LiPS3 (space group C2/m, #12) by r²SCAN → net magnetization 0.00 μ_B/atom
Tl3TmTe6 (space group Cm, #8) by r2SCAN+rVV10 → volume 33.6 A^3/atom
SrP (space group P-62m) by PBE → calculated E_g 0.45 eV
Fr4TlIBr4 (space group R3m, #160) by the RPA on the volume (on PBEsol's orbitals) → V_RPA 40.67 A^3/atom
Sc3Zr3N2S4 (space group P3m1, #156) by r²SCAN → volume 15.6 A^3/atom
RbAuBr3 (space group I4/mmm) by HSE06 → calculated direct band gap 0.65 eV
CsICl (space group I4/mmm, #139) by r²SCAN → calculated direct band gap 2.46 eV
MgSn2F6 (space group C2/c, #15) by PBE → crystal density 3.22 g/cm^3, cohesion energy 4.31 eV atom⁻¹